Computed values

crystal  space group  method  square root of the mean-square Fermi velocity [×10⁶ m/s]  logarithmic average phonon frequency ω_log [meV]  α²F(ω)/ω-weighted RMS phonon energy [meV]  λ⟨ω²⟩ [meV²]  phonon energy at which the cumulative electron-phonon coupling λ(ω) reaches half its total [meV]  phonon cutoff energy [meV]
hcp Zn  P63/mmc  r2SCAN  1.58  11  14  87  10  28
orthorhombic Pd7Se4  P2_12_12  r2SCAN  0.29  12  15  84  11  32
A15 V3Sb  -  PBEsol with spin–orbit coupling  0.22  23  27  260  29  35
hexagonal Sc8Te  P-62m  r2SCAN  0.23  16  18  130  16  32
beta-LiSn  I4_1/amd  r2SCAN  0.91  11  16  120  9.4  36
tetragonal IrAl4Ge  I4_1/amd  r2SCAN  0.80  20  27  280  21  50
SrPtIn6  P4/mmm  r2SCAN  0.93  8.4  11  48  9.3  24
tetragonal Y2AgAu3Al4  P-4m2  r2SCAN  0.72  13  19  140  12  43
Mo2RhPt  Pmm2  r2SCAN  0.62  21  22  180  22  33
Y2Ni2Ga  Immm  r2SCAN  0.44  14  16  97  15  26
hexagonal Pt2SnSi2  P6_3/mmc  r2SCAN  0.98  13  21  180  10  46
orthorhombic FeAl6  Cmcm  r2SCAN  0.41  23  30  400  26  58